First-principles data

TASK on r²SCAN geometries run on Si-doped GaAlAs2 (P-4m2, 6.25% of Al sites substituted, 6.8×10²⁰ cm⁻³), ordered alloy, periodic array of neutral dopants, at the undoped r2SCAN lattice, no spin-orbit coupling (remark: the same calculation in HSE06 missed its lab check) finished: rigid-band electron optical effective mass of the undoped host at equal carrier density = 0.337 m_0, ħω_p (unscreened, undoped host in the RBA, equal electron density) = 1.67 eV
PBEsol ΔSCF on r²SCAN+rVV10 geometries run on a-HfO2 with F coverage of 6.7 nm⁻², surface Hf atom (bonded to 3 O and 3 F, and to O of the adsorbate; 2.7 Å below the adsorbate-free surface's top heavy atom) beside intact adsorbed acetic acid, coverage 0.84 per nm² (remark: its lab check passed, but had no case like this; one small patch, and a learned potential made the glass; the surface is metastable, as it has a lower form; its calibration, in a metal, may not carry over; at best metastable, as a reacted form is lower; a bond of the surface opens; less sure for a transition metal in a compound) finished: Hf 4f7/2 BE (vs. E_vac of the adsorbate-free surface, one-point calibration to experiment) = 22.18 eV
TASK on r²SCAN geometries run on F-43m InSb host with silicon incorporated at 6.25% of the indium lattice positions (9.0×10²⁰ cm⁻³), periodic array of neutral dopants, at the undoped r2SCAN+rVV10 lattice, no spin-orbit coupling (remark: not checked against measurements; the Fermi level is uncertain; the sampled k-points may miss some valleys) finished: εF − εc = 1.132 eV
r²SCAN+rVV10 run on diamond(100)(2×1) with a single H on every dimer atom, etch step (*C)2(*CH)CH + H2O(g) → (*C)2CH(OH) + *CH2 (H2O breaking the C-C dimer bond), 1.01 nm² cell (remark: the saddle may be that of another motion; charges from the smooth valence density) finished: q_Bader(reacting O) at the TS = -1.21 e, q_Bader(reacting H) at the TS = 0.18 e
r²SCAN on r²SCAN+rVV10 geometries run on bare 4H-SiC(11-20), intact adsorbed EtOH, coverage 0.93 per nm² (remark: at best metastable, as a reacted form is lower) finished: vacuum level with the adsorbate relative to that of the adsorbate-free surface = -0.91 eV
DFT-r2SCAN run on amorphous In-Ga-Zn oxide (In:Ga:Zn = 1:4:1), O atom (bonded to 1 In, 1 Ga and 1 Zn; 3.32 Å from the defect) at an O vacancy holding one H (charge -1; as H on metal; the missing O was bonded to 1 In and 2 Ga; nearest metals In at 1.8 Å, Ga at 1.8 Å, Ga at 2.4 Å, Ga at 3.2 Å and Ga at 3.3 Å) (remark: not checked against measurements; a learned potential made the glass; metals trap two of the electrons, and in HSE06 such forms are almost never as stable as charge +1; without the cell's charged background, about 0.2 eV higher per unit of positive charge; with the core hole its sign may differ) finished: initial-state oxygen 1s core-electron binding energy minus its mean value in the film without defects = -0.82 eV, initial-state O 1s core-level binding energy shift relative to the same atom in the defect-free structure = -0.21 eV
HSE06 on r²SCAN+rVV10 geometries run on polar orthorhombic (Pca21) Hf0.5Zr0.5O2 with Be on 3.12% of the cation sites and compensating vacancies on 1.56% of the O sites, (001) film at 0% biaxial strain, one quasi-random Zr16Hf15BeO63 cell, uniform polarization reversal with oxygen crossing the cation planes, through Pbcm finished: theoretical band gap (at the transition state) = 5.1 eV
DFT-HSE06 run on tetragonal P42/nmc HfO2 with C occupying 3.12% of anion sites and compensating V_O on 3.12% of O sites, stress-free, Hf32C2O60 cell (remark: not checked against measurements; the tetragonal cell is distorted, and is tetragonal only on average) finished: shortest cell edge in the pseudocubic setting = 5.078 angstrom, intermediate pseudo-cubic cell parameter = 5.093 angstrom, long-axis lattice parameter of the pseudocubic cell = 5.155 angstrom
PBE0-D3(BJ)/SMD//B3LYP-D4 with 12 explicit outer waters run on acid–base equilibrium [Ni(C3H4N2)2(H2O)4]²⁺ ⇌ H⁺ + [Ni(C3H4N2)2(OH)(H2O)3]⁺ in aqueous medium, ligand, in any protonation state: pyrazole (remark: the same calculation in ωB97M-V/SMD missed its lab check; the method's mean absolute error on like measurements is 2.2 log units) finished: pKa (25 °C) = 7.0
rev-vdW-DF2 run on (101) surface of α-cristobalite SiO2 with 4.9 Q³ silanols/nm², band of the Si-H stretch of SiH2 bonded to N and O (2 modes per cell) at the reacting site after the step O-SiMe3* + SiH2(NEt2)2 → O-SiH2(NEt2)* + SiMe3(NEt2) (earlier: SiMe3(NMe2) binds at O-H and loses NMe2 as HNMe2), 1.6 nm² cell (remark: not checked against measurements; the product may have lower forms) finished: IR band intensity per simulation cell (electric field along the surface normal) = 19 km/mol
DFT-r2SCAN run on amorphous gallium-zinc oxide (1:2 Ga:Zn), O atom (bonded to 1 Ga and 3 Zn; 3.26 Å from the defect) at an O vacancy (charge 0; the missing O was bonded to 4 Zn; nearest metals Zn at 1.5 Å, Zn at 1.6 Å, Zn at 1.9 Å, Zn at 2.2 Å and Zn at 3.1 Å) (remark: such values missed their lab check; a learned potential made the glass) finished: nuclear quadrupole coupling constant C_Q of ¹⁷O = 3.28 MHz, quadrupolar asymmetry = 0.88
ωB97X-D3(BJ) run on gaseous CoCp(CO)(NCMe)⁺, doublet, cation of: (acetonitrile)(carbonyl)(cyclopentadienyl)cobalt finished: Hirshfeld spin population on the carbonyl ligand = 0.00, net Hirshfeld spin on the coordinated acetonitrile = 0.02